DFT results

Calculations on the (11-20) surface plane of C1 Ge2 K2 S1 (No. 156) (slab thickness = 5.2 Å) with PBE yield a density of states within about 0.2 eV of the Fermi energy of 0.225 states/eV per atom. With LDA, we obtain for the (110) surface plane of Fe2 Ni1 Pt1 (No. 47) (slab thickness = 4.2 Å) a density of states within about 0.2 eV of the Fermi energy of 1.223 states/eV per atom, a spin polarization near the Fermi level of -65.01 % and a highest spin magnetic moment among all atomic sites of 2.919 μ_B. With rVV10, we obtain for a sheet of HfTaSe2Te2 (Pm) (2 layers) a density of states within about 0.2 eV of the Fermi energy of 0.499 states/eV per atom. Calculations on the (11-20) surface of PdAgCuIn (P3m1) (6.1 Å film) with PBE (remark: doubtful) yield a density of states within about 0.2 eV of the Fermi energy of 0.384 states/eV per atom. With PBE, we obtain for the (10-10) surface plane of Pb1 Pt1 (No. 194) (slab thickness = 7.5 Å) a density of states within about 0.2 eV of the Fermi energy of 0.599 states/eV per atom. Calculations on a thin film exposing the (100) face of Ir1 O4 Ti1 (~10 Å thick ({110} of the parent tetragonal lattice), outermost O replaced by S) with r2SCAN yield a density of states within about 0.2 eV of the Fermi energy of 0.560 states/eV per atom. With r2SCAN, we obtain for the (100) surface of CoCuAl (I4mm) (5.7 Å film) a density of states within about 0.2 eV of the Fermi energy of 0.914 states/eV per atom. Calculations on the (10-10) surface plane of NiAs-type VP (slab thickness = 8.1 Å) with MS2 (remark: doubtful) yield a density of states within about 0.2 eV of the Fermi energy of 0.444 states/eV per atom, a spin polarization near the Fermi level of 37.95 % and a highest spin magnetic moment among all atomic sites of 1.296 μ_B. Calculations on the (010) surface plane of V1 W3 (No. 65) (slab thickness = 11.1 Å) with r2SCAN+SOC yield a density of states within about 0.2 eV of the Fermi energy of 0.699 states/eV per atom. With PBE, we obtain for a thin film exposing the (110) face of Ni1 W1 (roughly 9 angstroms thick) a density of states within about 0.2 eV of the Fermi energy of 0.896 states/eV per atom. Calculations on the (11-20) surface plane of C1 Ge1 Si2 (No. 156) (slab thickness = 5.2 Å) with r2SCAN yield a density of states within about 0.2 eV of the Fermi energy of 0.133 states/eV per atom. Calculations on TaNbTc2 (Fm-3m) with LDA (VWN) (remark: doubtful) yield a density of states within about 0.2 eV of the Fermi energy of 0.335 states/eV per atom.